Computed values

Compound & Space group & Case & Functional & Remark & Magnetic moment [μB/atom] & lab value \\
\hline
MnTe & #63 & (001)-plane biaxial strain: +4.5%, cell clamped out of plane & PBEsol & - & 0.00 & - \\
FeRu & #221 & +2% biaxial strain parallel to (001) & PBE & - & 0.00 & - \\
CuFeC2O6 & R-3 & - & PBE & - & 0.50 & - \\
CoI2 & R-3m & at 3 GPa & rev-vdW-DF2 & - & 0.33 & - \\
ordered Cu2Ge0.5Si0.5O4 & #156 & - & PBEsol & - & 0.28 & - \\
VNbO4 & #47 & - & PBE & - & 0.28 & - \\
Gd2Zn17 & #166 & - & PBEsol & - & 0.74 & - \\
Fe2PtPd9 & #123 & - & WC & - & 0.76 & - \\
Pb2Ni3F10 & #12 & - & r²SCAN & - & 0.00 & - \\
LiCo6N4 & #187 & - & WC & - & 0.25 & - \\
L12 Fe3Pd & Pm-3m & - & PBE & - & 2.10 & - \\
Bi2MnFeO6 & #146 & (0001)-plane biaxial strain: +2%, cell clamped out of plane & PBEsol & - & 0.70 & - \\
ordered Ba0.5Sr0.5Ni3 & #156 & - & PBE & - & 0.24 & - \\
InVTe4 & #11 & in the ferromagnetic phase & PBE+D3(BJ) & - & 0.23 & - \\
LiMn2BiO4 & P4/nmm & - & r²SCAN & - & 0.00 & - \\
Heusler MnFe2Si & - & - & PW91 & not the ground state & 0.75 & saturation moment per atom = 0.44 μB (L2_1) \\
PbCrO4 & #14 & - & PBE+U & - & 0.00 & - \\
Co5N8 & F-43m & - & PBEsol & - & 0.09 & - \\
Co2Pt3PdNi2 & #25 & - & LDA & - & 0.83 & - \\
Co8GeSi7 & Cm & - & PBEsol & - & 0.07 & - \\
Fe3NiB2 & Fmm2 & -3% uniaxial strain along [001] & revTPSS & - & 1.04 & - \\
Fe3Ni & #221 & using the Fe3Pt cell parameters & PBEsol & - & 2.14 & - \\
MnZn3 & P4/mmm & +2.25% biaxial strain in the (100) plane, other dimensions held & PBE & - & 0.00 & - \\
Mg4MnCdTl & #2 & - & PBE & - & 0.00 & - \\
Nb2TiCrN4 & P2/m & on the lattice of Hf2TiCrN4 & HSEsol & - & 0.00 & - \\
CoPtCu2 & #65 & - & RPBE & - & 0.52 & - \\
Co2CuAl2 & #139 & - & WC & - & 0.45 & - \\
ThCr2Si2-type BaCo2As2 & I4/mmm & spins alternating (001) planes & PBE & - & 0.00 & - \\
Bi2TiAlO6 & #38 & +2% strain along [010], no Poisson relaxation & PBEsol & - & 0.06 & - \\
WMoCo5Ir & #38 & - & PBEsol & - & 0.18 & - \\
ordered FeHf0.5Ti0.5O3 & #146 & - & PBE & - & 0.78 & - \\
KLaCrO4 & #67 & - & PBE+U & - & 0.00 & - \\